First-principles data

ZrRhSb in F-43m, antimony-site nitrogen (NSb) by HSE (remark: further charges may be stable) => acceptor ionization energy (0/-1) 0.48 eV, trap depth Ec − Et (0/-1) 1.06 eV, trap level Et − Ev (-1/-2) 0.73 eV, trap depth Ec − Et (-1/-2) 0.81 eV, trap level Et − Ev (-2/-3) 1.04 eV, trap depth Ec − Et (-2/-3) 0.50 eV